According to HSE06, a neutral Ag self-interstitial in monoclinic Ag₂Te₃Mo₃O₁₆ (space group #5) (supercell size: 24 atoms, reference: pure elements) (remark: doubtful: it includes the strain energy of another functional's geometry) has a ΔEf of 2.41 eV.